{"compound": "Ge(100)(2×1) with two Br atoms per dimer (one on each Ge)", "system": "etch step (*Ge)2GeBr2 → the surface without it + GeBr2(g) (GeBr2 leaving; once the site has reacted with 1 Br2), simulation box with 1.28 nm² in-plane area", "method": "r2SCAN+rVV10", "remark": "includes the strain of a crowded layer; one ligand starts as a bridge to another atom; other bonds change too", "Ge-Ge distance at the transition state (a bond that the reaction breaks, shorter of two) [Å]": 2.59, "Ge-Ge distance at the transition state (a bond that the reaction breaks, longer of two) [Å]": 3.24}